DFT results

Q: What does GGA-PBEsol give for the (010) surface of Ca2MnO4 (space group Pbam) (9.2 Å film)?
A: The ionization potential (IP) is 4.04 eV.

Task: estimate the rVV10 result for a two-dimensional crystal of tetragonal Bi2O2BrI (space group P4mm) (2 layers) (remark: doubtful).
Answer: ionization potential (IP) 6.65 eV

Q: What does r²SCAN give for a neutral S vacancy (site 3 of 5) in a sheet of Sn2PtS5Se (27-atom cell) (remark: doubtful)?
A: The ionization potential (IP) is 5.66 eV.

Task: estimate the r2SCAN+SOC result for the (0 1 0) surface of α-osmium tetraphosphide (4.7 Å film).
Answer: ionization potential (IP) 5.39 eV

Task: estimate the r²SCAN result for the (11-20) surface of rhombohedral SrNiF6 (strontium nickel fluoride) (space group R-3m) (7.1 Å film).
Answer: ionization potential (IP) 9.44 eV

Q: What does GGA-PBEsol give for the (100) surface of AgCuS (space group Pnma) (4.0 Å film)?
A: The ionization potential (IP) is 3.51 eV.

Task: estimate the r2SCAN+D3(BJ) result for a sheet of PtSSe (space group P-3m1) (1 layer) (remark: doubtful).
Answer: ionization potential (IP) 6.64 eV

Q: What does HSE12s give for the (0001) surface of hexagonal YH3O3 (space group P63/m) (5.2 Å film)?
A: The ionization potential (IP) is 6.85 eV.

Q: What does r²SCAN give for the (1 1 0) surface of monoclinic TlInF3 (thallium indium fluoride) (space group C2/m) (4.2 Å film)?
A: The ionization potential (IP) is 6.66 eV.

Q: What does r2SCAN+D4 give for the (110) surface of LiHTe (space group Pmc21) (11.2 Å film)?
A: The ionization potential (IP) is 5.17 eV.

Q: What does WC give for the (100) surface of K3F2Br (space group Immm) (8.5 Å film)?
A: The ionization potential (IP) is 4.76 eV.

Q: What does PBEsol+D3 give for the (0 1 0) surface of monoclinic BaCF (space group C2/m) (6.5 Å film)?
A: The ionization potential (IP) is 3.56 eV.

Task: estimate the r²SCAN result for the (11-20) surface of trigonal BaCo2F6 (barium cobalt fluoride) (space group P-31m) (8.0 Å film).
Answer: ionization potential (IP) 5.28 eV

Task: estimate the r²SCAN result for the (1 1 0) surface of full-Heusler AuBa2Sb (11.5 Å film).
Answer: ionization potential (IP) 3.15 eV

Q: What does rev-vdW-DF2 give for a two-dimensional crystal of trigonal InGaSe2 (indium gallium selenide) (space group P3m1) (2 layers)?
A: The ionization potential (IP) is 5.87 eV.

Task: estimate the HSEsol result for the (1 1 0) surface of monoclinic BaScAuTe3 (barium scandium gold telluride) (space group P21/m) (11.5 Å film).
Answer: ionization potential (IP) 4.72 eV

Q: What does BLYP give for the (010) surface of CuInS2 (space group Pnma) (9.5 Å film)?
A: The ionization potential (IP) is 4.90 eV.
In the lab, CuInS2 (I-42d) shows an ionisation energy of 5.05 eV.

Task: estimate the HISS result for the (0001) surface of rhombohedral MgNiO3 (magnesium nickel oxide) (space group R-3) (9.0 Å film).
Answer: ionization potential (IP) 9.81 eV

Task: estimate the r²SCAN result for the (10-10) surface of wurtzite cadmium selenide (3.7 Å film).
Answer: ionization potential (IP) 5.83 eV
Experimentally, CdSe (wurtzite, P63mc) has an ionisation energy of 6.62 eV (photothreshold).

Q: What does sX-LDA give for a slab cut parallel to the (100) plane of TaAsO5 (about 10 Å thick (on the ordered crystal's own axes), with S for the outermost O)?
A: The ionization potential (IP) is 6.84 eV.

Q: What does HSE06+D3 give for a sheet of InSiTe3 (space group P-31m) (2 layers)?
A: The ionization potential (IP) is 5.62 eV.

Q: What does r2SCAN+rVV10 give for the (0 1 0) surface of monoclinic CaLaCuTe3 (calcium lanthanum copper telluride) (space group P21/m) (8.6 Å film)?
A: The ionization potential (IP) is 4.72 eV.

Q: What does r2SCAN+D3(BJ) give for a sheet of WSTe (space group Pmma) (2 layers)?
A: The ionization potential (IP) is 4.99 eV.

Q: What does r²SCAN give for the (0 0 1) surface of cubic IrAsTe (space group P213) (12.3 Å film)?
A: The ionization potential (IP) is 5.03 eV.

Q: What does r²SCAN give for the (0 1 0) surface of orthorhombic Al3PAs2 (space group Imm2) (11.9 Å film)?
A: The ionization potential (IP) is 5.71 eV.

Task: estimate the r2SCAN+SOC result for the (001) surface of Sc2GeTe4 (space group P-1) (12.8 Å film).
Answer: ionization potential (IP) 5.02 eV

Q: What does r²SCAN give for the (1 0 0) surface of tetragonal PtCs2F4Cl2 (space group I4/mmm) (7.0 Å film)?
A: The ionization potential (IP) is 7.05 eV.

Q: What does r2SCAN+D3(BJ) give for a sheet of ZrPt4S5Se5 (space group Cm) (2 layers) (remark: doubtful)?
A: The ionization potential (IP) is 5.76 eV.

Q: What does LDA give for the (001) surface of BiAlO3 (space group Pcca) (14.7 Å film)?
A: The ionization potential (IP) is 5.81 eV.

Task: estimate the GGA-PBEsol result for the (100) surface of BaAgSF (space group P4/nmm) (12.6 Å film).
Answer: ionization potential (IP) 4.02 eV

Q: What does r²SCAN give for the (0 1 0) surface of orthorhombic Ca2PF (space group Pmmn) (10.6 Å film)?
A: The ionization potential (IP) is 2.20 eV.

Task: estimate the HSE result for a two-dimensional crystal of In8Te5SeS2 (remark: doubtful).
Answer: ionization potential (IP) 6.12 eV